gas-phase protolysis MoCp2Cl2 + HI → MoCpCl2I + CpH by ωB97M-V//ωB97X-D3(BJ) (remark: this method missed its lab check on activation energies) -> ΔHTS (T = 298 K, triplet, step 1/2, rel. to separated reactants) 145.1 kJ mol⁻¹
the gas-phase insertion NbF5 + GeH2 → Nb(GeH2F)F4 by r2SCAN-D4//ωB97X-D3(BJ) (remark: the same calculation in ωB97M-V missed its lab check on activation energies) -> enthalpy of the singlet transition state for step 2 of 2 relative to the separated reactants at 298 K -79.5 kJ mol⁻¹